DFT results

crystal, system, functional, remark, ground-state q_Bader(Zr) [e], "final-state partial charge on Zr from Bader analysis, including the charge of the core hole [e]"
clean monoclinic ZrO₂(1̄11) slab, "surface Zr atom (bonded to H and 6 O; 0.8 Å below the adsorbate-free surface's top heavy atom) beside reacted SiH4 (split into SiH3 (on O) and H (on Zr)), coverage = 0.75/nm2", r2SCAN on r2SCAN+rVV10 geometries, other products may be lower, 2.55, 2.55